DFT results

Rb4MgW2O6F6 [R-3m, rhombohedral] by r²SCAN => net moment 0.00 μB/atom
DyPdIn [P-62m] by r²SCAN => energy of formation -0.92 eV/atom
RbZr10O4N8 [P2/m, monoclinic] by r²SCAN => shear modulus 76 GPa, Young's modulus 192 GPa
rubidium hexafluorohafnate(IV) [C2/m, monoclinic] by r²SCAN => net moment 0.00 μB/atom
La2Pt2SiAs [Imm2, orthorhombic] by r²SCAN => net moment 0.00 μB/atom
InAl2Sb3 [P3m1], interstitial H by r²SCAN+rVV10, against HSE06's band edges => defect's donor level, below the conduction-band bottom 1.16 eV, defect's acceptor level, above the valence-band top 0.26 eV, defect's deepest level, from the nearer band edge 0.26 eV, formation energy of interstitial H⁺ at the valence-band top 1.56 eV
CF-type calcium monoaluminate by r²SCAN+rVV10 => net moment 0.00 μB/atom
Zn3SeS2 [Imm2] by r²SCAN => volume 20.6 Å³/atom
CaRe8Ru47 [P-6m2, hexagonal] by r²SCAN => bulk modulus 327 GPa
BaVF7 [Pa-3, cubic] by r²SCAN => energy of formation -3.37 eV/atom
Ba2MoO5 [Pnma, orthorhombic] by r²SCAN => shear modulus 44 GPa, Young's modulus 113 GPa
LiHf3N4 [Pm-3m, cubic], point defect H_i by r²SCAN => binding energy of one added H atom -0.49 eV, volume that one added H atom takes up 3.4 Å³, change of the cell's net moment with one H atom added 0.00 μB